{"compound": "Mn2Fe3Al3", "space_group": "No. 139", "method": "r2SCAN meta-GGA", "formation energy from the elements [eV atom⁻¹]": -0.2}
{"compound": "Sr4Fe3CrO8", "space_group": "I4/mmm", "method": "r2SCAN meta-GGA", "formation energy from the elements [eV atom⁻¹]": -2.3}